AuAl2 (space group Fm-3m), C at a vacancy trap on the Al sublattice, C next to 4 Al and 1 Au, host Au displaced off the lattice sites, including the vacancy's formation, C taken from CH4 with release of H2, removed Al referred to the pure element | PBEsol on rescaled r²SCAN geometries (remark: not checked against measurements) | solution energy without ZPE correction: 5.09 eV | ZPE-corrected solution energy (ZPE from r2SCAN): 4.51 eV
excess Na atom in non-crystalline Si4O5N2, charge 0, mean over cells' lowest sites | r²SCAN+rVV10 on r²SCAN geometries (remark: not checked against measurements; a learned potential made the glass; charge or spin leaves the guest in some cells) | heat of solution relative to bulk Na: -1.18 eV | solution energy referenced to the isolated Na atom: -2.31 eV
amorphous phase of ZrSiO4, one He atom, at one cell's lowest site, centred 2.71 Å from the nearest atom of the undisturbed glass, closest contact He to O 2.72 Å | r²SCAN on r²SCAN+rVV10 geometries (remark: not checked against measurements; a learned potential made the glass) | dissolution energy (referenced to the free gas, negative if favorable): 0.08 eV
Zr (space group P6_3/mmc), Ag_{Zr} | RPBE on r²SCAN geometries (remark: not checked against measurements) | heat of solution of Ag from bulk silver: 0.16 eV
amorphous phase of Al3O3N, one Ar atom, at one cell's lowest site, centred 1.54 Å from the nearest atom of the undisturbed glass, closest contact Ar to O 2.74 Å | rev-vdW-DF2 on r²SCAN+rVV10 geometries (remark: not checked against measurements; a learned potential made the glass; bonds of the glass change) | dissolution energy (referenced to the free gas, negative if favorable): 1.63 eV
phosphosilicate glass (P/Si molar ratio 0.125, simulated as Si32P4O74), one NO molecule, at one cell's lowest site, centred 2.77 Å from the nearest atom of the undisturbed glass, closest contact N to O 2.64 Å | r²SCAN on r²SCAN+rVV10 geometries (remark: not checked against measurements; the glass is a bond-switching model; the search can miss sites where the gas takes an electron or reacts) | dissolution energy (referenced to the free gas, negative if favorable): -0.09 eV
amorphous SiO2 of low density, one Ar atom, at one cell's lowest site, centred 3.39 Å from the nearest atom of the undisturbed glass, closest contact Ar to O 3.40 Å | r²SCAN on r²SCAN+rVV10 geometries (remark: not checked against measurements; the glass is a bond-switching model) | dissolution energy (referenced to the free gas, negative if favorable): -0.08 eV
Al3Sc (space group Pm-3m), B at a vacancy trap on the Al sublattice, B next to 4 Al and 4 Sc, including the vacancy's formation, B taken from B2H6 with release of H2, removed Al referred to the pure element | RPBE on rescaled r²SCAN geometries (remark: not checked against measurements) | solution energy without ZPE correction: 2.36 eV | ZPE-corrected solution energy (ZPE from r2SCAN): 1.98 eV
TiSi2 (space group Fddd), Pt_{Ti} | optB86b-vdW on r²SCAN geometries (remark: not checked against measurements) | heat of solution of platinum (references: bulk Pt and bulk Ti): 1.24 eV
CuAl2 (space group I4/mcm), Pt_{Al} | PBEsol on r²SCAN geometries (remark: not checked against measurements) | heat of solution of platinum (references: bulk Pt and bulk Al): -0.74 eV
RuAl (space group Pm-3m), Ag_{Ru} | RPBE on r²SCAN geometries (remark: not checked against measurements) | heat of solution of silver (references: bulk Ag and bulk Ru): 0.62 eV
an extra Ru atom in amorphous SiBCN with 8% H, charge +3, Fermi level at mid-gap, mean over cells' lowest sites | HSE06 on r²SCAN geometries (remark: not checked against measurements; the glass is a bond-switching model; the guest binds to a flaw of the glass in some cells; the glass settled further in some cells; charge or spin leaves the guest in some cells) | solution energy referenced to the isolated Ru atom: -2.34 eV
excess Mg atom in non-crystalline Ta50Si20N30, relaxed from the largest voids, mean over sites | RPBE on r²SCAN geometries (remark: not checked against measurements; a learned potential made the glass) | heat of solution relative to bulk Mg: 0.88 eV
CoSi2 (space group Fm-3m), Ge_{Co}, rich limits set by the pure elements or spontaneous vacancies, ignoring other compounds | optB86b-vdW on r²SCAN geometries (remark: not checked against measurements) | solution energy of Ge under Co-rich conditions, relative to bulk Ge: 2.42 eV | solution energy of Ge under Si-rich conditions, relative to bulk Ge: 1.07 eV
Mo2N (space group I41/amd), Ni on Mo's site, rich limits set by the pure elements or spontaneous vacancies, ignoring other compounds | optB86b-vdW on r²SCAN geometries (remark: not checked against measurements; the host's order may not be its lowest; the perfect host can distort, which makes this less sure; may not be converged with the cell's size) | solution energy of Ni under Mo-rich conditions, relative to bulk Ni: 0.03 eV | solution energy of Ni under N-rich conditions, relative to bulk Ni: -0.22 eV
Si44N62H26 model of a-SiN:H with 20% hydrogen content, one CO2 molecule, at one cell's lowest site, centred 1.74 Å from the nearest atom of the undisturbed glass, closest contact O to H 1.97 Å | rev-vdW-DF2 on r²SCAN+rVV10 geometries (remark: not checked against measurements; the glass is a bond-switching model; for the intact gas, which may also react with the glass) | dissolution energy (referenced to the free gas, negative if favorable): 0.58 eV
NiSi (space group Pnma), B at a vacancy trap on the Si sublattice, B next to 6 Ni and 2 Si, including the vacancy's formation, B taken from B2H6 with release of H2, removed Si referred to the pure element | PBEsol on rescaled r²SCAN geometries (remark: not checked against measurements) | solution energy without ZPE correction: 1.59 eV | ZPE-corrected solution energy (ZPE from r2SCAN): 1.22 eV
amorphous phase of Si4O5N2, one Ne atom, at one cell's lowest site, centred 3.2 Å from the nearest atom of the undisturbed glass, closest contact Ne to O 3.20 Å | rev-vdW-DF2 on r²SCAN+rVV10 geometries (remark: not checked against measurements; a learned potential made the glass) | dissolution energy (referenced to the free gas, negative if favorable): -0.12 eV
an extra In atom in amorphous Al2O3, charge +2, Fermi level at mid-gap, mean over cells' lowest sites | PBEsol on r²SCAN geometries (remark: not checked against measurements; a learned potential made the glass) | heat of solution relative to bulk In: 2.04 eV | solution energy referenced to the isolated In atom: -0.69 eV
extra Sb atom in OSG (SiCOH) in which one quarter of the bridges are CH2, charge 0, mean over cells' lowest sites | r2SCAN (remark: not checked against measurements; the glass is a bond-switching model) | heat of solution relative to bulk Sb: 2.01 eV | solution energy referenced to the isolated Sb atom: -0.53 eV
amorphous phase of Ga2O3, one H2 molecule, at one cell's lowest site, centred 2.44 Å from the nearest atom of the undisturbed glass, closest contact H to O 2.29 Å | PBE0-D3(BJ) on r²SCAN+rVV10 geometries (remark: not checked against measurements; a learned potential made the glass; for the intact gas, which may also react with the glass) | dissolution energy (referenced to the free gas, negative if favorable): 0.01 eV
Mo2C (space group Pbcn), Ru_{Mo} | r2SCAN (remark: not checked against measurements) | heat of solution of ruthenium (references: bulk Ru and bulk Mo): 0.83 eV
Nb2N (space group P-31m), Cu_{N}, the lowest of the inequivalent sites | optB86b-vdW on r²SCAN geometries (remark: not checked against measurements) | Cu impurity formation energy, referenced to bulk Cu and N2: 6.25 eV
CoAl (space group Pm-3m), B at a vacancy trap on the Co sublattice, B next to 8 Al and 6 Co, including the vacancy's formation, B taken from B2H6 with release of H2, removed Co referred to the pure element | RPBE on rescaled r²SCAN geometries (remark: not checked against measurements; run without spin, though r2SCAN would give the crystal moments) | solution energy without ZPE correction: 3.04 eV | ZPE-corrected solution energy (ZPE from r2SCAN): 2.66 eV
excess Li atom in non-crystalline SrTiO3, charge +1, Fermi level at mid-gap, mean over cells' lowest sites | DD-PBE0 on r²SCAN geometries (remark: not checked against measurements; a learned potential made the glass) | solution energy referenced to the isolated Li atom: -4.16 eV
excess Sn atom in non-crystalline TiSi, relaxed from the largest voids, mean over sites | RPBE on r²SCAN geometries (remark: not checked against measurements; a learned potential made the glass) | heat of solution relative to bulk Sn: 1.31 eV
added Tl atom in a-SiN:H (H content 20 at.%), charge +2, Fermi level at mid-gap, mean over cells' lowest sites | r2SCAN (remark: not checked against measurements; the glass is a bond-switching model; charge or spin leaves the guest in some cells; the guest binds to a flaw of the glass in some cells) | heat of solution relative to bulk Tl: 3.38 eV | solution energy referenced to the isolated Tl atom: 1.30 eV
TaSi2 (space group P6222), Mo on Ta's site, rich limits set by the pure elements or spontaneous vacancies, ignoring other compounds | r2SCAN (remark: not checked against measurements) | solution energy of Mo under Ta-rich conditions, relative to bulk Mo: 0.22 eV | solution energy of Mo under Si-rich conditions, relative to bulk Mo: -1.16 eV
Co (space group Fm-3m), O trapped at a vacancy, ferromagnetic, O next to 5 Co, including the vacancy's formation, O taken from O2 gas | PBEsol on rescaled RPBE geometries (remark: not checked against measurements) | solution energy without ZPE correction: 0.55 eV | solution energy including RPBE zero-point energy: 0.57 eV
Co_i in CDO (SiCOH), CH3/Si = 2/3, charge 0, mean over cells' lowest sites | PBEsol on r²SCAN geometries (remark: not checked against measurements; the glass is a bond-switching model) | heat of solution relative to bulk Co: 4.38 eV | solution energy referenced to the isolated Co atom: -1.44 eV
OSG (SiCOH) with one methyl group per Si atom (modeled as Si22C22O33H66), one CO2 molecule, at one cell's lowest site, centred 1.25 Å from the nearest atom of the undisturbed glass, closest contact O to H 2.53 Å | rev-vdW-DF2 on r²SCAN+rVV10 geometries (remark: not checked against measurements; the glass is a bond-switching model) | dissolution energy (referenced to the free gas, negative if favorable): -0.27 eV
extra In atom in OSG (SiCOH) with a CH3:Si ratio of 1:3, charge +2, Fermi level at mid-gap, mean over cells' lowest sites | PBEsol on r²SCAN geometries (remark: not checked against measurements; the glass is a bond-switching model) | heat of solution relative to bulk In: 4.38 eV | solution energy referenced to the isolated In atom: 1.66 eV